Computed values

gas-phase dissociation VH4⁺ (rearranged) → VH3⁺ (rearranged) + H by ωB97M-V//ωB97X-D3(BJ) (remark: not checked against measurements) -> dissociation energy at 0 K 2.05 eV
Ta(HI)(NH)I2 adsorbed on N-terminated ε-TaN(10-11) by rev-vdW-DF2 (remark: some starts fell apart, so it may be short-lived) -> net Bader charge on the adsorbate -0.56 e, work function change on adsorption (one adsorbate per 1.12 nm²) -0.68 eV, highest harmonic wavenumber of the adsorbate 3208 cm-1